Crystal  Symmetry  Method  Formation energy [eV atom⁻¹]
monoclinic Be12SiB6  Cm  r2SCAN  -0.02
tetragonal PdPtBe4  P4/mmm  r2SCAN  -0.44
tetragonal MgAl2SiP4  P-42m  r2SCAN  -0.57
rhombohedral Hf2IrAl3  R-3m  r2SCAN  -0.78